DFT results

According to an estimate of Eu²⁺'s light (r2SCAN+U ΔSCF and a learned potential's force constants), Sr3(BO3)2 [C2/m] has an estimated Stokes shift of the Eu²⁺ emission of 0.58 eV and an estimated Eu²⁺ emission bandwidth at 300 K of 335 meV.